DFT results

r²SCAN run on Ru (P63/mmc), Pb substituting for Ru at the I2 intrinsic stacking fault on (0001) (remark: this method missed its lab check; the reference site may not be converged) finished: change in fault energy per 1% of sites, estimated for a dilute random solid solution = -54.6 mJ/m²
r²SCAN run on Ag (Fm-3m), Ag-site Fe at the (111) ISF (remark: this method missed its lab check; an electronic state is unsure) finished: change in fault energy per 1% of sites, estimated for a dilute random solid solution = 0.8 mJ/m²
r²SCAN run on Rh (Fm-3m), Ag on Rh's site at the intrinsic stacking fault on (111) (remark: this method missed its lab check) finished: change in fault energy per 1% of sites, estimated for a dilute random solid solution = -6.0 mJ/m²
r2SCAN (VASP) run on Al (Fm-3m), Ge on Al's site at the intrinsic stacking fault on (111) (remark: this method missed its lab check) finished: change in fault energy per 1% of sites, estimated for a dilute random solid solution = -4.2 mJ/m²
r²SCAN run on Cu (Fm-3m), Cu-site Mn at the (111) ISF (remark: this method missed its lab check) finished: change in fault energy per 1% of sites, estimated for a dilute random solid solution = -1.2 mJ/m²
r²SCAN run on Ir (Fm-3m), Cd replacing Ir at the coherent twin interface with (111) twin plane (remark: this method missed its lab check) finished: change in fault energy per 1% of sites, estimated for a dilute random solid solution = -5.9 mJ/m²
r²SCAN run on Ti (P63/mmc), Rh substituting for Ti at the I2 intrinsic stacking fault on (0001) (remark: this method missed its lab check; this method probably overstates the magnetism) finished: change in fault energy per 1% of sites, estimated for a dilute random solid solution = -16.0 mJ/m²
r2SCAN (VASP) run on Au (Fm-3m), Au-site Pd at the (111) ISF (remark: this method missed its lab check) finished: change in fault energy per 1% of sites, estimated for a dilute random solid solution = 3.0 mJ/m²
r²SCAN run on Pt (Fm-3m), Ge replacing Pt at the coherent twin interface with (111) twin plane (remark: this method missed its lab check) finished: change in fault energy per 1% of sites, estimated for a dilute random solid solution = -1.4 mJ/m²
r2SCAN (VASP) run on Si (P63/mmc), Ge on Si's site at the I3 (T2) stacking fault on (0001), charge 0 (remark: not checked against measurements; no larger than its uncertainty) finished: change in fault energy per 1% of sites, estimated for a dilute random solid solution = 0.1 mJ/m²
r²SCAN run on Zr (P63/mmc), Si substituting for Zr at the I2 intrinsic stacking fault on (0001) (remark: this method missed its lab check) finished: change in fault energy per 1% of sites, estimated for a dilute random solid solution = -21.3 mJ/m²
r2SCAN (VASP) run on GaAs (F-43m), Bi on As's site at the intrinsic stacking fault on (111), charge 0 (remark: not checked against measurements; no larger than its uncertainty) finished: change in the fault energy per 1% of sites (of the As sites, estimated for a dilute random solution) = -0.1 mJ/m²